Calculations on interstitial B in TaSi2 (space group P6222) (under 1 bar each of B2H6 and H2, if no compound forms) with DFT-r2SCAN (remark: not checked against measurements) yield a log10 of the boron solubility (atoms per host atom) at 100 °C of -15.9, a log10 of the boron solubility (atoms per host atom) at 400 °C of -6.8 and a log10 of the boron solubility (atoms per host atom) at 800 °C of -2.4. With PBEsol on rescaled r2SCAN geometries, we obtain for Bᵢ in Ta₂N (space group P3̄1m) (host N forced off its site and replaced there by B, exposed to 1 bar B₂H₆ + 1 bar H₂, compound formation suppressed) (remark: not checked against measurements; the lowest interstitial has a host atom off its site, which may take a high barrier to reach; in the undisturbed crystal it would dissolve less, bind to vacancies more strongly and perhaps move faster; beyond the dilute limit, so only a formal value) a log10 of the boron solubility (atoms per host atom) at 100 °C of 4.0, a log10 of the boron solubility (atoms per host atom) at 400 °C of 4.5 and a log10 of the boron solubility (atoms per host atom) at 800 °C of 4.9.